Crystal; Space group; Theory; Absorption of a small sphere in water (400 to 700 nm) [μm²/μm³]; Absorption of a small sphere in water (700 to 1350 nm) [μm²/μm³]
LaMgAl; P63mc; r²SCAN; 20; 5.6
Sc5Mg2Pd2Ag; P4/mbm; r²SCAN; 25; 6.8
cesium cadmium antimonide (CsCd4Sb3); P4/mmm, no. 123; r2SCAN+rVV10; 8.2; 0.84
nickel iridium indium boride (NiIr2InB); P4/mmm, no. 123; r²SCAN; 16; 5.0
scandium copper antimonide (Sc2CuSb4); P-4m2, no. 115; r²SCAN; 14; 5.4
W-Ni-Ir compound W2NiIr; Pmm2, no. 25; r²SCAN; 9.0; 4.4
BaAsN; C2/m, no. 12; r2SCAN+rVV10; 11; 6.0
Sc-Pd-Au compound Sc2Pd9Au; P4/mmm, no. 123; r²SCAN; 12; 6.3
calcium yttrium copper silicide (CaYCu4Si4); P4/mmm, no. 123; r²SCAN; 17; 8.2
Ni3Bi2S2; C2/m; r²SCAN; 16; 5.4
Y-Pd-Zn-Al compound Y4PdZn2Al; R-3m, no. 166; r²SCAN; 17; 7.7
Y-Sc-Zn compound Y3ScZn4; R-3m, no. 166; r²SCAN; 16; 6.6
La-Ag compound La2Ag3; I4/mmm, no. 139; r²SCAN; 24; 6.5
Sc2ZrTiO; P4/mmm; r²SCAN; 18; 5.9
La-Sc-Zn-Ga compound LaScZnGa; F-43m, no. 216; r²SCAN; 14; 4.2
Sc6Se2S3; C2/m; r²SCAN; 41; 6.9